DFT results

Task: estimate the DD-r2SCAN result for the C-Ba pair (C_O–Ba_Hf) in m-hafnium oxide (most favourable atomic arrangement for each defect charge) (remark: not checked against measurements).
Answer: trace of the relaxation volume tensor for q = +2, EF at the VBM 16.8 Å³, relaxation volume in charge state +2 with the Fermi level at the conduction band minimum 19.3 Å³, change in formation energy per unit tensile biaxial strain in the (001) plane for charge state +2 with the Fermi level at the valence band maximum -242 meV/% and formation energy strain slope, uniaxial tension ∥ [100], q = +2, EF − E_VBM = 0 -23 meV/%

Task: estimate the DFT-r2SCAN result for Ar trapped at a vacancy of Hf in HfN (Fm-3m) (Ar next to 6 N and 12 Hf) (remark: rough, from a coarse k-mesh).
Answer: relaxation volume 8.4 Å³

Task: estimate the DFT-HSE06 result for the S-Ca pair (S_N–Ca_Al) in aluminum nitride (most favourable atomic arrangement for each defect charge) (remark: not checked against measurements).
Answer: defect relaxation volume for q = 0 23.9 Å³, slope of the defect formation energy versus biaxial strain in the (001) plane (tensile positive) for charge state 0 -573 meV/% and dE_f/dε (uniaxial stress ∥ [100], tensile ε > 0, q = 0) -203 meV/%

Q: What does DFT-r2SCAN give for the vacancy-C pair (V_Al–C_i) in Al3Hf (I4/mmm) (vacancy on the 4d Al site, in a hole beside the vacant site, D022 structure)?
A: The defect relaxation volume (256-site supercell) is 7.8 Å³, the minimum interatomic distance between the defect atom and Al is 1.99 Å, the distance from the C defect atom to the center of the vacant site is 2.41 Å and the Bader charge on the C point-defect atom is -2.81 e.

Task: estimate the DFT-r2SCAN result for Cr at an interstitial site in indium phosphide (minimum-energy geometry along the jump path) (remark: this method missed its lab check).
Answer: trace of the relaxation volume tensor for q = +1, EF at the VBM 11.2 Å³ and relaxation volume in charge state +1 with the Fermi level at the conduction band minimum 24.9 Å³

Q: What does DD-r2SCAN give for the As-Al pair (As_Si–Al_Si) in 4H-silicon carbide (most favourable atomic arrangement for each defect charge) (remark: not checked against measurements)?
A: The defect relaxation volume for q = 0 is 5.4 Å³, the slope of the defect formation energy versus biaxial strain in the (001) plane (tensile positive) for charge state 0 is -143 meV/%, the rate of change of the formation energy with uniaxial-stress tensile strain along [100], q = 0, lowest value over orientations is -59 meV/% and the dE_f/dε for uniaxial stress ∥ [100] (ε > 0 in tension, q = 0, max. over orientations) is -56 meV/%.

Q: What does DFT-HSE06 give for Pt at the Sn position in rutile tin dioxide (P4_2/mnm) (most favourable atomic arrangement for each defect charge) (remark: not checked against measurements)?
A: The defect relaxation volume for q = 0 is -3.9 Å³, the slope of the defect formation energy versus biaxial strain in the (001) plane (tensile positive) for charge state 0 is 73 meV/% and the dE_f/dε (uniaxial stress ∥ [100], tensile ε > 0, q = 0) is 15 meV/%.

Q: What does DFT-r2SCAN give for an additional atom of chlorine in zirconium disilicide (Cmcm) (on a Si site, having kicked out the Si atom) (remark: a host atom left its site as it relaxed; another form has nearly the same energy)?
A: The defect relaxation volume (216-site supercell) is 24.3 Å³, the minimum interatomic distance between the defect atom and Zr is 2.44 Å and the Bader charge on the Cl point-defect atom is -0.80 e.

Q: What does DFT-HSE06 give for the Zn-As pair (Zn_Ga–As_Ga) in gallium arsenide (most favourable atomic arrangement for each defect charge)?
A: The trace of the relaxation volume tensor for q = -1, EF at the VBM is 10.1 Å³, the relaxation volume in charge state -1 with the Fermi level at the conduction band minimum is -8.7 Å³, the (dE_f/dε_∥)_min over orientations, (001) biaxial strain, tension positive, q = -1, EF = E_VBM is -53 meV/%, the max. slope of formation energy vs. (001) biaxial tensile strain across orientational variants of the defect, q = -1, EF = VBM is -50 meV/%, the strain derivative of the defect formation energy for uniaxial stress along [110] (tensile strain positive), charge state -1, EF at the VBM, minimum over defect orientations is -42 meV/% and the max. dE_f/dε over orientations (uniaxial stress ∥ [110], tensile ε > 0, q = -1, EF = E_VBM) is -7 meV/%.

Task: estimate the DFT-r2SCAN result for the H-Nb pair (H_i–Nb_Zr) in monoclinic zirconia (P2_1/c) (most favourable atomic arrangement for each defect charge) (remark: not checked against measurements).
Answer: trace of the relaxation volume tensor for q = -1, EF at the VBM 1.2 Å³ and relaxation volume in charge state -1 with the Fermi level at the conduction band minimum 1.1 Å³

Task: estimate the DD-r2SCAN result for the H-Mg pair (H_i–Mg_Si) in beta-silicon nitride (most favourable atomic arrangement for each defect charge) (remark: the pair may not be bound; not checked against measurements).
Answer: trace of the relaxation volume tensor for q = -3, EF at the VBM 14.2 Å³, relaxation volume in charge state -3 with the Fermi level at the conduction band minimum 7.5 Å³, change in formation energy per unit tensile biaxial strain in the (001) plane for charge state -3 with the Fermi level at the valence band maximum -382 meV/%, strain derivative of the defect formation energy for uniaxial stress along [100] (tensile strain positive), charge state -3, EF at the VBM, minimum over defect orientations -162 meV/% and max. dE_f/dε over orientations (uniaxial stress ∥ [100], tensile ε > 0, q = -3, EF = E_VBM) -42 meV/%

Q: What does DD-r2SCAN give for Re at the Zn position in zinc oxide (most favourable atomic arrangement for each defect charge) (remark: not checked against measurements)?
A: The trace of the relaxation volume tensor for q = +2, EF at the VBM is 11.6 Å³, the relaxation volume in charge state +2 with the Fermi level at the conduction band minimum is 16.6 Å³, the change in formation energy per unit tensile biaxial strain in the (001) plane for charge state +2 with the Fermi level at the valence band maximum is -216 meV/%, the strain derivative of the defect formation energy for uniaxial stress along [100] (tensile strain positive), charge state +2, EF at the VBM, minimum over defect orientations is -84 meV/% and the max. dE_f/dε over orientations (uniaxial stress ∥ [100], tensile ε > 0, q = +2, EF = E_VBM) is -9 meV/%.

Task: estimate the DFT-HSE06 result for Be on Ga's site next to Si on In's site in CuAu-I ordered InGaAs2 (P-4m2) (an ordered alloy, in its lowest form at each charge) (remark: not checked against measurements).
Answer: defect relaxation volume for q = 0 -29.1 Å³, slope of the defect formation energy versus biaxial strain in the (001) plane (tensile positive) for charge state 0 105 meV/%, minimum strain derivative of the defect formation energy over orientations, uniaxial tension along [100] of the tetragonal cell, charge state 0 51 meV/% and maximum strain derivative of the defect formation energy over orientations, uniaxial tension along [100] of the tetragonal cell, charge state 0 52 meV/%

Task: estimate the DFT-r2SCAN result for the vacancy-Y pair (V_F–Y_Ca) in calcium fluoride (Fm-3m) (most favourable atomic arrangement for each defect charge) (remark: not checked against measurements).
Answer: trace of the relaxation volume tensor for q = -1, EF at the VBM 8.9 Å³ and relaxation volume in charge state -1 with the Fermi level at the conduction band minimum -1.9 Å³

Q: What does DFT-HSE06 give for Si on Al's site next to a vacancy of O in rhombohedral LaAlO3 (R-3c) (in its lowest form at each charge) (remark: rough, as the host's stress is far from linear; the pair may not be bound; not checked against measurements)?
A: The trace of the relaxation volume tensor for q = +3, EF at the VBM is -1.1 Å³, the relaxation volume in charge state +3 with the Fermi level at the conduction band minimum is -5.4 Å³, the change in formation energy per unit tensile biaxial strain in the (001) plane for charge state +3 with the Fermi level at the valence band maximum is 50 meV/%, the strain derivative of the defect formation energy for uniaxial stress along [100] (tensile strain positive), charge state +3, EF at the VBM, minimum over defect orientations is -3 meV/% and the max. dE_f/dε over orientations (uniaxial stress ∥ [100], tensile ε > 0, q = +3, EF = E_VBM) is 19 meV/%.

Task: estimate the DFT-PBEsol result for Hf on Nb's site in Nb (Im-3m) (remark: a doubtful electronic state; this method missed its lab check).
Answer: relaxation volume 3.4 Å³